DFT results

## ZrSe2, atomically thin sheet, εyy = +6%, other strain components zero, y in-plane and ⊥ shortest lattice vector
PET-MAD-S 1.6+D3(BJ) (machine-learned potential) results
min. optical phonon freq. at Γ (imag. as negative): 97.68 cm^-1

## CdI2-type SnSe2
PET-OMat-S+D3(BJ) (machine-learned potential) results
min. optical phonon freq. at Γ (imag. as negative): 118.8 cm^-1

## AlSc3N4 in C2/m, no. 12
GGA-PBEsol results
min. optical phonon freq. at Γ (imag. as negative): 200.3 cm^-1

## NbRu2PbO6 in P4/mmm, no. 123
GGA-PBEsol results
min. optical phonon freq. at Γ (imag. as negative): -311.2 cm^-1

## Ge3Si in C2/m, no. 12, +1.6% equibiaxial strain in (100)
rev-vdW-DF2 results
min. optical phonon freq. at Γ (imag. as negative): 81.28 cm^-1

## paraelectric CsH2PO4, -4.5% [001] uniaxial strain
GGA-PBEsol results
remark: doubtful: two programs disagree under PBEsol
min. optical phonon freq. at Γ (imag. as negative): -397.2 cm^-1

## LiNaTa2O6 in P4/mmm
SevenNet-l3i5+D3(BJ) (machine-learned potential) results
min. optical phonon freq. at Γ (imag. as negative): -193.4 cm^-1

## B2 ScRu in Pm-3m, -1.5% uniaxial strain along [110]
GGA-PBE results
min. optical phonon freq. at Γ (imag. as negative): 204.8 cm^-1

## Cd4Te3Se in P-43m, no. 215, +3% equibiaxial strain in (111)
r²SCAN results
min. optical phonon freq. at Γ (imag. as negative): 39.30 cm^-1

## Li2GeWTe6 in R3
PET-MAD-S 1.6 (machine-learned potential) results
min. optical phonon freq. at Γ (imag. as negative): 19.39 cm^-1

## WLiO3 in R-3c, no. 167
GGA-PBEsol results
min. optical phonon freq. at Γ (imag. as negative): -119.4 cm^-1

## TiO2 in Fd-3m, -2.25% biaxial strain in the (110) plane
GGA-PBEsol results
remark: doubtful
min. optical phonon freq. at Γ (imag. as negative): -76.15 cm^-1

## GaSb2 in Pa-3, no. 205
optB88-vdW results
min. optical phonon freq. at Γ (imag. as negative): 44.26 cm^-1

## ZnRuZrMg in F-43m, no. 216
SevenNet-l3i5 (machine-learned potential) results
min. optical phonon freq. at Γ (imag. as negative): 89.63 cm^-1

## trigonal Te in P3121, +1.5% shear strain between [1-100] and [0001]
PBE+D3(BJ) results
min. optical phonon freq. at Γ (imag. as negative): 81.15 cm^-1

## In2PSb in P-4m2
GGA-PBEsol results
min. optical phonon freq. at Γ (imag. as negative): 46.55 cm^-1

## Fe5Co4Mn in P4/mmm
MACE-MPA-0 (machine-learned potential) results
min. optical phonon freq. at Γ (imag. as negative): 90.85 cm^-1

## Mo2TiN3 in P-6m2, no. 187
GGA-PBE results
min. optical phonon freq. at Γ (imag. as negative): 97.13 cm^-1

## Al2Co in P-3m1, no. 164
SevenNet-0 (machine-learned potential) results
min. optical phonon freq. at Γ (imag. as negative): 186.7 cm^-1

## Ga3Lu in Pm-3m, no. 221, +4.5% strain along the [111] axis, no transverse cell relaxation
BLYP results
min. optical phonon freq. at Γ (imag. as negative): 69.49 cm^-1

## hcp Fe in P63/mmc, no. 194
GGA-PBE results
min. optical phonon freq. at Γ (imag. as negative): 244.5 cm^-1

## Ga2NP in P3m1, no. 156, +1.2% [0001] uniaxial strain
PET-MAD-S 1.6 (machine-learned potential) results
min. optical phonon freq. at Γ (imag. as negative): 103.7 cm^-1

## SrGaSnH in P3m1, on the lattice of SrGaGeH
r²SCAN results
min. optical phonon freq. at Γ (imag. as negative): 130.5 cm^-1

## BiKS2 in R-3m, no. 166
MACE-MPA-0 (machine-learned potential) results
min. optical phonon freq. at Γ (imag. as negative): 68.79 cm^-1